Relaxed structures from a DFT study of interstitial Si in Ge4Se3S (P-1)

They can include metastable forms and reference structures, such as a clean host or a free molecule. Learned potentials proposed many of the starting structures, and made any amorphous part.

A periodic cell (Ge32S8Se24Si, charge +2), relaxed in HSE06 with forces of up to 0.14 eV/Å left:
65
Lattice="-11.7588 0.0165 -0.0215 3.5389 -2.9523 -10.8487 -3.7098 -11.5476 0.0072" pbc="T T T"
Ge -11.92 -13.333 -9.679
Ge -5.844 -13.44 -9.462
Ge -9.349 -10.483 -9.486
Ge -6.968 -7.612 -9.458
Ge -1.116 -7.642 -9.466
Ge -4.587 -4.776 -9.505
Ge -3.441 -10.559 -9.397
Ge 1.203 -4.745 -9.44
Se -8.414 -13.777 -9.309
Se -1.31 -5.107 -9.296
Se -2.633 -13.737 -9.247
Se -5.947 -10.922 -9.179
Se -0.12 -10.836 -9.221
Se -9.458 -7.961 -9.154
Se -3.605 -8.017 -9.197
Se -7.081 -5.075 -9.172
S -8.871 -10.905 -7.074
S -3.942 -5.184 -7.12
S -10.437 -5.011 -7.072
Se -7.835 -2.069 -7.13
Ge -9.099 -13.229 -7.024
S -3.03 -10.883 -7.022
Se -6.539 -8.004 -6.965
Se -0.749 -7.963 -6.961
Se -1.747 -2.262 -6.98
Ge -1.358 -4.794 -6.758
Ge -7.782 -4.605 -6.77
Ge -2.964 -13.305 -6.717
Ge -6.46 -10.545 -6.701
Ge -0.661 -10.506 -6.692
Ge -4.031 -7.66 -6.694
Ge -10.067 -7.35 -6.642
Ge -5.47 -3.925 -5.932
Ge -4.332 -9.783 -4.088
Ge -10.242 -9.683 -4.116
Ge -1.99 -6.963 -4.086
Ge -7.924 -6.862 -4.073
Ge -11.302 -3.969 -4.11
Ge -3.095 -1.204 -4.064
Ge -9.013 -1.112 -4.132
Se -10.196 -12.243 -3.888
Se -4.31 -12.318 -3.787
S -1.958 -9.378 -3.772
S -7.856 -9.262 -3.76
Se -11.217 -6.513 -3.824
S -8.925 -3.546 -3.847
Se -5.268 -6.528 -3.664
Si -4.902 -4.254 -3.621
S -2.859 -3.643 -3.478
Se -5.934 -3.549 -1.692
Se -10.759 -9.363 -1.626
Se -4.868 -9.414 -1.587
Se -8.335 -6.42 -1.587
Se -11.682 -3.619 -1.574
Se -9.427 -0.682 -1.633
Se -3.579 -0.622 -1.621
Se -2.334 -6.568 -1.516
Ge -8.527 -3.903 -1.501
Ge -13.285 -9.691 -1.428
Ge -7.416 -9.642 -1.392
Ge -6.062 -0.966 -1.419
Ge -10.829 -6.837 -1.304
Ge -0.145 -1.101 -1.282
Ge -4.819 -6.937 -1.076
Ge -2.353 -4.083 -1.007

A periodic cell (Ge32S8Se24Si, charge +1, net moment 1 μB), relaxed in HSE06 with forces of up to 0.11 eV/Å left:
65
Lattice="-11.7588 0.0165 -0.0215 3.5389 -2.9523 -10.8487 -3.7098 -11.5476 0.0072" pbc="T T T"
Ge -11.853 -13.342 -9.594
Ge -1.099 -7.667 -9.469
Ge -6.978 -7.55 -9.484
Ge -4.564 -4.748 -9.527
Ge -5.881 -13.439 -9.444
Ge -3.452 -10.601 -9.373
Ge -9.337 -10.378 -9.431
Ge 1.209 -4.74 -9.43
Se -2.594 -13.729 -9.255
Se -1.308 -5.13 -9.315
Se -8.401 -13.778 -9.21
Se -0.11 -10.828 -9.212
Se -3.586 -8.06 -9.212
Se -9.485 -7.831 -9.216
Se -7.063 -5.029 -9.191
Se -5.969 -10.917 -9.146
S -3.956 -5.259 -7.16
S -8.982 -10.573 -7.073
Se -7.782 -2.055 -7.074
S -3 -10.911 -7.013
Se -0.718 -7.978 -6.968
Se -6.528 -7.921 -6.987
S 1.262 -4.983 -7.042
Se -1.717 -2.295 -6.973
Ge -8.977 -13.147 -6.825
Ge -1.327 -4.826 -6.769
Ge -7.746 -4.619 -6.779
Ge -2.93 -13.338 -6.732
Ge -0.627 -10.526 -6.697
Ge -6.613 -10.442 -6.69
Ge -4.015 -7.677 -6.722
Ge -10.035 -7.315 -6.687
Ge -5.455 -3.994 -5.979
Ge -9.025 -1.118 -4.151
Ge -4.336 -9.796 -4.091
Ge -10.253 -9.674 -4.127
Ge -1.996 -6.975 -4.09
Ge -7.893 -6.871 -4.075
Ge -11.317 -3.98 -4.114
Ge -3.105 -1.245 -4.121
Se -10.207 -12.24 -3.9
S -8.943 -3.554 -3.855
Se -4.324 -12.342 -3.796
S -1.963 -9.385 -3.757
S -7.86 -9.267 -3.766
Se -11.223 -6.521 -3.814
Si -4.941 -4.335 -3.669
Se -5.257 -6.613 -3.613
S -2.898 -3.687 -3.517
Se -5.95 -3.575 -1.735
Se -3.584 -0.646 -1.657
Se -4.859 -9.461 -1.579
Se -10.757 -9.375 -1.621
Se -8.334 -6.43 -1.589
Se -11.709 -3.62 -1.587
Se -9.44 -0.691 -1.639
Se -2.341 -6.575 -1.514
Ge -8.528 -3.914 -1.508
Ge -13.281 -9.704 -1.403
Ge -7.408 -9.67 -1.392
Ge -6.062 -0.986 -1.431
Ge -10.829 -6.846 -1.292
Ge -0.164 -1.101 -1.288
Ge -4.816 -6.987 -1.046
Ge -2.392 -4.081 -1.046

A periodic cell (Ge32S8Se24Si), relaxed in HSE06:
65
Lattice="-11.7588 0.0165 -0.0215 3.5389 -2.9523 -10.8487 -3.7098 -11.5476 0.0072" pbc="T T T"
Ge -11.647 -13.445 -9.55
Ge -6.926 -7.695 -9.557
Ge -5.786 -13.468 -9.485
Ge -9.266 -10.576 -9.468
Ge -1.041 -7.733 -9.48
Ge -3.366 -10.632 -9.375
Ge 1.414 -4.914 -9.44
Ge -4.43 -4.827 -9.426
Se -0.018 -10.943 -9.272
Se -6.969 -5.151 -9.33
Se -2.387 -13.902 -9.152
Se -8.266 -13.844 -9.163
Se -5.885 -10.952 -9.177
Se -9.42 -8.053 -9.22
Se -1.108 -5.202 -9.249
Se -3.53 -8.118 -9.136
S -8.834 -10.936 -7.078
S -9.879 -5.194 -7.115
S -4.018 -5.183 -7.065
Se -7.551 -2.236 -7.073
S -2.844 -11.078 -6.983
Se -6.513 -8.005 -7.045
Se -0.621 -8.043 -6.982
Se -1.595 -2.294 -6.968
Ge -12.193 -10.575 -6.76
Ge -7.467 -4.81 -6.841
Ge 0.858 -1.876 -6.786
Ge -8.78 -13.328 -6.674
Ge -6.463 -10.537 -6.714
Ge -9.853 -7.584 -6.709
Ge -4.005 -7.577 -6.657
Ge -1.618 -4.879 -6.74
Si -10.033 -2.668 -4.449
S -8.438 -4.085 -4.169
Ge -12.751 -11.987 -4.109
Ge -10.186 -9.789 -4.113
Ge -4.399 -9.669 -4.064
Ge -7.924 -6.992 -4.118
Ge -2.048 -6.813 -4.056
Ge -0.303 -4.061 -4.075
Ge -5.556 -3.911 -4.102
Ge -3.194 -1.119 -4.056
Se -10.219 -12.328 -3.826
Se -4.332 -12.249 -3.819
S -7.82 -9.433 -3.754
Se -11.264 -6.467 -3.845
Se -5.403 -6.493 -3.835
S -2.064 -9.182 -3.677
S -3.183 -3.481 -3.685
Ge -8.527 -3.996 -1.757
Se -10.77 -9.368 -1.643
Se -4.912 -9.36 -1.594
Se -8.31 -6.528 -1.62
Se -2.509 -6.355 -1.585
Se -6.011 -3.64 -1.607
Se -11.947 -3.539 -1.628
Se -3.583 -0.69 -1.567
Se -9.479 -0.566 -1.646
Ge -7.433 -9.698 -1.398
Ge -13.303 -9.583 -1.352
Ge -10.818 -6.843 -1.368
Ge -4.996 -6.808 -1.338
Ge -2.724 -3.834 -1.329
Ge -6.086 -1.103 -1.324
Ge -0.223 -1.021 -1.338

A periodic cell (Ge32S8Se24Si, charge -1, net moment 1 μB), relaxed in HSE06:
65
Lattice="-11.7588 0.0165 -0.0215 3.5389 -2.9523 -10.8487 -3.7098 -11.5476 0.0072" pbc="T T T"
Ge -9.352 -10.482 -9.745
Ge -5.788 -13.522 -9.565
Ge -11.765 -13.371 -9.604
Ge -3.294 -10.651 -9.462
Ge -6.929 -7.672 -9.546
Ge -1.048 -7.657 -9.541
Ge -4.474 -4.972 -9.465
Ge 1.36 -4.696 -9.447
Se -8.285 -14.01 -9.291
Se -2.514 -13.701 -9.289
Se -5.804 -10.978 -9.318
Se -3.522 -8.088 -9.288
Se -9.43 -8.01 -9.303
Se -0.034 -10.876 -9.241
Se -7.022 -5.171 -9.227
Se -1.159 -5.123 -9.25
Si -8.415 -11.215 -7.535
S -3.086 -10.907 -7.12
Se -6.462 -8.081 -7.073
S -4.026 -5.254 -7.107
S -10.039 -4.896 -7.142
Se -7.576 -2.176 -7.115
Se -0.643 -7.975 -7.036
Se -1.738 -2.251 -7.046
Ge -5.054 -1.986 -6.876
Ge -2.932 -13.282 -6.77
Ge -6.16 -10.599 -6.848
Ge -3.958 -7.659 -6.795
Ge -9.851 -7.566 -6.807
Ge -1.659 -4.799 -6.761
Ge -7.697 -4.686 -6.771
Ge -12.274 -10.524 -6.742
S -9.758 -10.057 -6.416
Ge -4.316 -9.779 -4.17
Ge -1.984 -7.003 -4.202
Ge -11.309 -3.994 -4.167
Ge -5.448 -3.982 -4.19
Ge -8.98 -1.156 -4.165
Ge -3.103 -1.177 -4.205
Ge -7.924 -6.961 -4.129
Se -4.282 -12.318 -3.861
Ge -10.26 -9.739 -3.912
Se -5.404 -6.538 -3.873
Se -10.167 -12.291 -3.806
S -1.929 -9.38 -3.764
Se -11.248 -6.542 -3.814
S -8.934 -3.576 -3.83
S -3.065 -3.582 -3.845
S -7.868 -9.354 -3.713
Se -4.863 -9.389 -1.662
Se -2.481 -6.471 -1.719
Se -11.854 -3.599 -1.689
Se -5.965 -3.617 -1.676
Se -9.421 -0.698 -1.664
Se -3.533 -0.714 -1.682
Se -8.346 -6.453 -1.633
Ge -2.625 -3.944 -1.48
Ge -13.279 -9.712 -1.393
Ge -7.369 -9.732 -1.379
Se -10.763 -9.378 -1.382
Ge -4.971 -6.863 -1.379
Ge -8.484 -3.926 -1.45
Ge -0.159 -1.089 -1.361
Ge -10.841 -6.842 -1.283
Ge -6.024 -1.101 -1.337

A periodic cell (Ge32S8Se24Si, charge -2), relaxed in HSE06:
65
Lattice="-11.7588 0.0165 -0.0215 3.5389 -2.9523 -10.8487 -3.7098 -11.5476 0.0072" pbc="T T T"
Ge -9.288 -10.579 -9.816
Ge -5.793 -13.521 -9.556
Ge -11.756 -13.361 -9.579
Ge -3.28 -10.66 -9.455
Ge -6.944 -7.678 -9.539
Ge -1.044 -7.664 -9.548
Ge -4.483 -4.96 -9.45
Ge 1.371 -4.693 -9.427
Se -2.511 -13.695 -9.298
Se -5.788 -10.98 -9.305
Se -9.424 -8.077 -9.314
Se -3.522 -8.091 -9.298
Se -1.157 -5.124 -9.26
Se -8.286 -14.006 -9.239
Se 0.003 -10.879 -9.227
Se -7.035 -5.168 -9.227
Si -8.468 -11.194 -7.604
S -3.071 -10.913 -7.117
Se -6.471 -8.081 -7.072
S -4.018 -5.27 -7.099
S -10.052 -4.869 -7.131
Se -7.576 -2.167 -7.098
Se -0.644 -7.979 -7.05
Se -1.722 -2.253 -7.038
Ge -2.91 -13.284 -6.777
Ge -6.216 -10.622 -6.843
Ge -3.962 -7.677 -6.808
Ge -9.829 -7.645 -6.825
Ge -1.647 -4.801 -6.771
Ge -7.716 -4.675 -6.772
Ge -5.032 -1.939 -6.805
Ge -12.251 -10.525 -6.744
S -9.761 -10.06 -6.369
Ge -1.97 -7.014 -4.251
Ge -4.312 -9.78 -4.191
Ge -11.305 -4.005 -4.177
Ge -5.454 -3.973 -4.206
Ge -8.99 -1.155 -4.155
Ge -3.113 -1.165 -4.21
Ge -7.925 -6.948 -4.127
Se -4.289 -12.315 -3.857
Ge -10.303 -9.697 -3.881
Se -5.403 -6.541 -3.887
Se -10.184 -12.269 -3.799
S -1.928 -9.376 -3.777
Se -11.238 -6.553 -3.841
S -8.937 -3.58 -3.825
S -3.078 -3.566 -3.849
S -7.889 -9.337 -3.694
Se -2.478 -6.461 -1.775
Se -4.859 -9.386 -1.675
Se -11.856 -3.604 -1.697
Se -5.969 -3.6 -1.679
Se -9.419 -0.7 -1.656
Se -3.547 -0.702 -1.685
Se -8.331 -6.452 -1.637
Ge -2.627 -3.953 -1.484
Ge -13.284 -9.683 -1.363
Ge -7.369 -9.718 -1.375
Ge -4.958 -6.858 -1.401
Ge -8.483 -3.929 -1.445
Ge -0.149 -1.092 -1.358
Se -10.773 -9.366 -1.325
Ge -10.849 -6.83 -1.278
Ge -6.038 -1.091 -1.335

A periodic cell (Ge32S8Se24Si, charge +4), relaxed in DD-RSH-CAM:
65
Lattice="-11.7588 0.0165 -0.0215 3.5389 -2.9523 -10.8487 -3.7098 -11.5476 0.0072" pbc="T T T"
Ge -3.931 -10.474 -10.518
Ge -1.211 -7.302 -10.478
Ge -11.835 -13.365 -9.507
Ge -5.878 -13.445 -9.546
Se -0.262 -10.742 -9.455
Ge -6.978 -7.544 -9.53
Ge 1.319 -4.768 -9.486
Ge -9.239 -10.521 -9.41
Se -6.158 -10.891 -9.322
Se -9.456 -8.011 -9.296
Se -1.214 -5.061 -9.296
Ge -4.564 -4.824 -9.341
Se -8.363 -13.849 -9.213
Se -2.526 -13.77 -9.232
Se -3.34 -8.284 -9.223
Se -7.101 -5.032 -9.203
Si -1.771 -9.588 -8.151
S -8.886 -10.892 -7.05
S -10.006 -5.145 -7.111
Se -6.612 -7.94 -6.989
Se -1.691 -2.218 -7.036
Se -7.666 -2.069 -7.02
S -4.11 -5.05 -6.932
S -2.813 -10.854 -6.782
Se -0.67 -8.089 -6.806
Ge -9.796 -7.556 -6.805
Ge -8.837 -13.299 -6.732
Ge -6.482 -10.497 -6.748
Ge -1.694 -4.774 -6.733
Ge -7.653 -4.633 -6.749
Ge 0.842 -1.916 -6.734
Ge -4.211 -7.36 -6.165
Ge -12.562 -10.316 -5.416
Ge -7.796 -7.095 -4.453
Ge -5.295 -4.01 -4.382
Ge -11.309 -3.946 -4.156
Ge -3.051 -1.194 -4.207
Ge -10.109 -9.816 -4.069
Ge -4.427 -9.784 -4.11
Ge -2.024 -6.857 -4.091
Ge -8.911 -1.22 -4.026
S -7.716 -9.445 -3.896
Se -11.278 -6.501 -3.888
Se -5.345 -6.543 -3.888
S -2.962 -3.62 -3.878
Se -10.111 -12.34 -3.786
Se -4.252 -12.298 -3.834
S -8.923 -3.614 -3.762
S -2.039 -9.289 -3.623
Se -8.43 -6.421 -1.773
Se -6.025 -3.545 -1.714
Se -3.49 -0.754 -1.665
Se -4.817 -9.457 -1.63
Se -10.678 -9.381 -1.612
Se -2.4 -6.479 -1.614
Se -11.827 -3.581 -1.647
Se -9.365 -0.756 -1.561
Ge -7.333 -9.799 -1.514
Ge -2.56 -3.935 -1.514
Ge -10.93 -6.848 -1.372
Ge -8.558 -3.881 -1.384
Ge -0.149 -1.058 -1.301
Ge -5.994 -1.001 -1.271
Ge -13.131 -9.807 -1.182
Ge -4.831 -6.978 -1.204

A periodic cell (Ge32S8Se24Si, charge +3, net moment 1 μB), relaxed in DD-RSH-CAM:
65
Lattice="-11.7588 0.0165 -0.0215 3.5389 -2.9523 -10.8487 -3.7098 -11.5476 0.0072" pbc="T T T"
Ge -6.839 -2.826 -10.372
Ge -5.977 -13.28 -9.691
Ge -6.999 -7.751 -9.641
Ge -1.095 -7.613 -9.563
Ge -3.525 -10.489 -9.473
Ge 1.432 -4.847 -9.391
Ge -9.287 -10.66 -9.336
Ge -4.36 -4.88 -9.294
Se -6.074 -10.78 -9.24
Se -9.475 -8.114 -9.24
Se -3.599 -7.959 -9.234
Se -1.105 -5.077 -9.236
Se -2.498 -13.806 -9.113
Se -0.139 -10.918 -9.071
Se -6.939 -5.087 -9.123
Se -8.412 -13.867 -9.009
Si -12.081 -13.168 -8.895
Se -6.559 -7.896 -7.1
Se -1.894 -2.138 -7.115
S -3.138 -10.808 -7.05
Se -0.704 -7.922 -7.026
S -9.939 -5.205 -7.046
S -3.99 -5.16 -6.974
S -8.886 -10.821 -6.946
Se -7.655 -2.245 -6.808
Ge -6.49 -10.428 -6.694
Ge -9.916 -7.613 -6.711
Ge -4.012 -7.571 -6.707
Ge -1.626 -4.681 -6.72
Ge -7.611 -4.841 -6.578
Ge -3.162 -13.165 -6.541
Ge -0.801 -10.396 -6.543
Ge -8.802 -13.142 -6.313
Ge -8.895 -1.287 -4.439
Ge -10.224 -9.707 -4.167
Ge -2.074 -6.839 -4.151
Ge -11.294 -3.985 -4.189
Ge -4.489 -9.627 -4.127
Ge -7.922 -6.929 -4.136
Ge -5.415 -3.985 -4.107
Ge -3.173 -1.198 -4.1
Se -4.402 -12.231 -3.969
Se -10.145 -12.269 -3.902
S -2.066 -9.267 -3.905
Se -11.287 -6.505 -3.87
S -8.892 -3.646 -3.892
S -7.858 -9.337 -3.812
Se -5.395 -6.516 -3.835
S -3.043 -3.581 -3.775
Se -9.386 -0.718 -2.005
Ge -13.304 -9.734 -1.661
Se -10.826 -9.357 -1.656
Se -11.819 -3.576 -1.679
Se -4.905 -9.376 -1.609
Se -2.466 -6.489 -1.631
Se -8.369 -6.447 -1.648
Se -5.944 -3.619 -1.632
Ge -0.105 -1.095 -1.56
Se -3.526 -0.688 -1.639
Ge -8.485 -3.905 -1.479
Ge -7.417 -9.689 -1.44
Ge -10.875 -6.799 -1.368
Ge -2.596 -3.948 -1.391
Ge -4.975 -6.841 -1.324
Ge -6.017 -1.107 -1.342

A periodic cell (Ge32S8Se24Si, charge +2), relaxed in DD-RSH-CAM with forces of up to 0.11 eV/Å left:
65
Lattice="-11.7588 0.0165 -0.0215 3.5389 -2.9523 -10.8487 -3.7098 -11.5476 0.0072" pbc="T T T"
Ge -11.923 -13.334 -9.693
Ge -5.847 -13.443 -9.471
Ge -9.347 -10.48 -9.498
Ge -6.967 -7.614 -9.468
Ge -1.114 -7.645 -9.476
Ge -4.585 -4.777 -9.515
Ge -3.437 -10.564 -9.401
Ge 1.207 -4.745 -9.447
Se -8.42 -13.774 -9.311
Se -1.309 -5.107 -9.297
Se -2.638 -13.736 -9.246
Se -5.945 -10.922 -9.18
Se -0.121 -10.835 -9.22
Se -9.459 -7.955 -9.152
Se -3.604 -8.021 -9.197
Se -7.086 -5.075 -9.179
S -8.875 -10.887 -7.078
S -3.933 -5.193 -7.125
S -10.431 -5.008 -7.068
Se -7.839 -2.066 -7.131
Ge -9.096 -13.216 -7.016
S -3.031 -10.881 -7.016
Se -6.538 -7.999 -6.964
Se -0.749 -7.96 -6.96
Se -1.754 -2.262 -6.978
Ge -7.789 -4.608 -6.772
Ge -2.966 -13.304 -6.706
Ge -6.464 -10.543 -6.693
Ge -0.66 -10.506 -6.679
Ge -4.026 -7.663 -6.684
Ge -1.355 -4.796 -6.748
Ge -10.064 -7.35 -6.625
Ge -5.466 -3.932 -5.933
Ge -4.332 -9.786 -4.099
Ge -10.24 -9.684 -4.124
Ge -1.992 -6.964 -4.101
Ge -7.924 -6.861 -4.083
Ge -11.301 -3.969 -4.12
Ge -3.098 -1.21 -4.075
Ge -9.012 -1.113 -4.144
Se -10.192 -12.247 -3.889
S -8.924 -3.547 -3.853
Se -4.309 -12.324 -3.788
S -1.957 -9.38 -3.778
S -7.855 -9.262 -3.765
Se -11.214 -6.517 -3.825
Se -5.269 -6.532 -3.656
Si -4.906 -4.254 -3.612
S -2.862 -3.645 -3.471
Se -5.937 -3.55 -1.68
Se -10.758 -9.362 -1.626
Se -4.867 -9.418 -1.587
Se -8.333 -6.417 -1.587
Se -11.679 -3.621 -1.574
Se -9.425 -0.681 -1.636
Se -3.579 -0.621 -1.623
Se -2.331 -6.569 -1.518
Ge -8.532 -3.897 -1.497
Ge -13.288 -9.688 -1.426
Ge -7.419 -9.638 -1.389
Ge -6.063 -0.963 -1.409
Ge -10.827 -6.834 -1.293
Ge -0.145 -1.101 -1.273
Ge -4.817 -6.94 -1.058
Ge -2.353 -4.083 -0.993

A periodic cell (Ge32S8Se24Si, charge +1, net moment 1 μB), relaxed in DD-RSH-CAM:
65
Lattice="-11.7588 0.0165 -0.0215 3.5389 -2.9523 -10.8487 -3.7098 -11.5476 0.0072" pbc="T T T"
Ge -11.858 -13.342 -9.611
Ge -5.884 -13.441 -9.452
Ge -1.097 -7.669 -9.48
Ge -6.977 -7.552 -9.495
Ge -4.563 -4.748 -9.538
Ge -3.448 -10.606 -9.376
Ge -9.338 -10.38 -9.442
Ge 1.212 -4.742 -9.438
Se -2.602 -13.73 -9.256
Se -1.307 -5.13 -9.316
Se -8.408 -13.773 -9.217
Se -0.114 -10.827 -9.211
Se -3.586 -8.062 -9.212
Se -9.486 -7.832 -9.211
Se -7.069 -5.028 -9.196
Se -5.968 -10.917 -9.144
S -3.946 -5.26 -7.163
S -8.984 -10.577 -7.073
Se -7.789 -2.051 -7.078
S -3.001 -10.909 -7.006
Se -0.719 -7.974 -6.967
Se -6.528 -7.918 -6.986
S 1.271 -4.98 -7.039
Se -1.722 -2.296 -6.971
Ge -8.98 -13.135 -6.827
Ge -1.322 -4.829 -6.759
Ge -7.756 -4.621 -6.782
Ge -2.931 -13.337 -6.721
Ge -0.627 -10.526 -6.683
Ge -6.611 -10.443 -6.679
Ge -4.011 -7.677 -6.711
Ge -10.03 -7.316 -6.668
Ge -5.45 -3.993 -5.978
Ge -9.024 -1.12 -4.163
Ge -4.336 -9.797 -4.102
Ge -10.252 -9.676 -4.135
Ge -1.998 -6.977 -4.105
Ge -7.893 -6.87 -4.084
Ge -11.316 -3.981 -4.124
Ge -3.109 -1.251 -4.134
Se -10.204 -12.245 -3.9
S -8.941 -3.556 -3.863
Se -4.324 -12.347 -3.798
S -1.962 -9.388 -3.762
S -7.859 -9.267 -3.771
Se -11.219 -6.525 -3.813
Si -4.944 -4.33 -3.658
Se -5.256 -6.611 -3.609
S -2.899 -3.689 -3.508
Se -5.952 -3.574 -1.72
Se -3.583 -0.644 -1.66
Se -4.857 -9.464 -1.581
Se -10.755 -9.376 -1.619
Se -8.331 -6.426 -1.587
Se -11.705 -3.623 -1.587
Se -9.438 -0.69 -1.64
Se -2.336 -6.577 -1.514
Ge -8.534 -3.907 -1.505
Ge -13.284 -9.701 -1.401
Ge -7.41 -9.667 -1.39
Ge -6.063 -0.981 -1.419
Ge -10.827 -6.845 -1.281
Ge -0.165 -1.101 -1.28
Ge -4.813 -6.99 -1.03
Ge -2.39 -4.082 -1.031

A periodic cell (Ge32S8Se24Si), relaxed in DD-RSH-CAM:
65
Lattice="-11.7588 0.0165 -0.0215 3.5389 -2.9523 -10.8487 -3.7098 -11.5476 0.0072" pbc="T T T"
Ge -11.649 -13.446 -9.564
Ge -6.927 -7.696 -9.567
Ge -5.789 -13.468 -9.496
Ge -9.264 -10.579 -9.471
Ge -1.043 -7.734 -9.489
Ge -3.363 -10.631 -9.38
Ge 1.416 -4.918 -9.444
Ge -4.427 -4.829 -9.426
Se -0.02 -10.941 -9.277
Se -1.109 -5.201 -9.254
Se -6.97 -5.148 -9.33
Se -2.392 -13.902 -9.163
Se -8.27 -13.843 -9.161
Se -5.886 -10.949 -9.178
Se -9.424 -8.053 -9.219
Se -3.535 -8.115 -9.135
S -8.835 -10.934 -7.072
S -9.881 -5.192 -7.111
S -4.016 -5.18 -7.058
Se -7.558 -2.232 -7.075
S -2.843 -11.073 -6.98
Se -6.516 -8.002 -7.045
Se -0.627 -8.04 -6.98
Se -1.6 -2.29 -6.969
Ge -12.191 -10.575 -6.754
Ge -7.469 -4.808 -6.833
Ge 0.857 -1.871 -6.789
Ge -8.784 -13.326 -6.662
Ge -6.463 -10.537 -6.706
Ge -9.853 -7.582 -6.697
Ge -1.616 -4.879 -6.733
Ge -4.005 -7.574 -6.646
Si -10.041 -2.665 -4.449
S -8.445 -4.083 -4.167
Ge -12.744 -11.979 -4.108
Ge -10.183 -9.785 -4.122
Ge -4.398 -9.671 -4.076
Ge -7.924 -6.99 -4.127
Ge -2.051 -6.817 -4.066
Ge -0.313 -4.076 -4.071
Ge -5.559 -3.91 -4.112
Ge -3.192 -1.119 -4.068
Se -10.213 -12.328 -3.825
Se -4.325 -12.256 -3.822
S -7.817 -9.431 -3.761
Se -11.261 -6.477 -3.845
Se -5.397 -6.495 -3.836
S -2.061 -9.188 -3.684
S -3.181 -3.483 -3.693
Ge -8.529 -3.995 -1.748
Se -10.766 -9.371 -1.641
Se -4.91 -9.364 -1.596
Se -8.305 -6.531 -1.619
Se -2.506 -6.356 -1.586
Se -6.009 -3.643 -1.607
Se -11.945 -3.545 -1.619
Se -3.579 -0.691 -1.569
Se -9.471 -0.569 -1.64
Ge -7.434 -9.695 -1.396
Ge -10.815 -6.843 -1.357
Ge -13.303 -9.582 -1.348
Ge -4.994 -6.808 -1.327
Ge -2.727 -3.832 -1.326
Ge -6.084 -1.104 -1.311
Ge -0.219 -1.022 -1.329

A periodic cell (Ge32S8Se24Si, charge -1, net moment 1 μB), relaxed in DD-RSH-CAM:
65
Lattice="-11.7588 0.0165 -0.0215 3.5389 -2.9523 -10.8487 -3.7098 -11.5476 0.0072" pbc="T T T"
Ge -9.354 -10.483 -9.765
Ge -5.789 -13.522 -9.576
Ge -11.767 -13.371 -9.614
Ge -6.933 -7.675 -9.554
Ge -1.049 -7.657 -9.553
Ge -3.29 -10.653 -9.463
Ge -4.472 -4.976 -9.466
Ge 1.36 -4.697 -9.451
Se -8.289 -14.01 -9.288
Se -2.518 -13.699 -9.287
Se -5.805 -10.976 -9.316
Se -3.527 -8.087 -9.289
Se -9.436 -8.006 -9.302
Se -0.038 -10.874 -9.238
Se -7.024 -5.171 -9.225
Se -1.163 -5.122 -9.249
Si -8.415 -11.207 -7.544
S -3.086 -10.905 -7.112
Se -6.462 -8.08 -7.07
S -4.028 -5.252 -7.1
S -10.044 -4.899 -7.136
Se -7.579 -2.177 -7.112
Se -0.648 -7.97 -7.036
Se -1.742 -2.248 -7.043
Ge -5.054 -1.984 -6.865
Ge -2.931 -13.282 -6.756
Ge -6.153 -10.6 -6.835
Ge -3.955 -7.658 -6.785
Ge -9.851 -7.562 -6.8
Ge -7.7 -4.69 -6.758
Ge -12.275 -10.523 -6.731
Ge -1.659 -4.799 -6.749
S -9.758 -10.053 -6.415
Ge -4.317 -9.779 -4.179
Ge -1.984 -7.007 -4.216
Ge -11.309 -3.995 -4.175
Ge -5.448 -3.983 -4.201
Ge -8.98 -1.157 -4.178
Ge -3.103 -1.179 -4.216
Ge -7.925 -6.96 -4.14
Se -4.279 -12.322 -3.862
Ge -10.257 -9.742 -3.917
Se -5.402 -6.541 -3.875
Se -10.161 -12.295 -3.808
S -1.929 -9.383 -3.769
Se -11.246 -6.546 -3.814
S -8.933 -3.579 -3.836
S -3.064 -3.584 -3.85
S -7.866 -9.354 -3.718
Se -4.86 -9.391 -1.659
Se -2.479 -6.471 -1.723
Se -11.852 -3.601 -1.687
Se -5.964 -3.619 -1.677
Se -9.416 -0.699 -1.665
Se -3.528 -0.715 -1.681
Se -8.341 -6.451 -1.633
Ge -2.629 -3.942 -1.477
Ge -13.28 -9.709 -1.39
Ge -7.37 -9.729 -1.376
Se -10.759 -9.381 -1.38
Ge -4.971 -6.863 -1.37
Ge -8.487 -3.922 -1.447
Ge -0.156 -1.088 -1.351
Ge -10.839 -6.841 -1.272
Ge -6.021 -1.101 -1.328
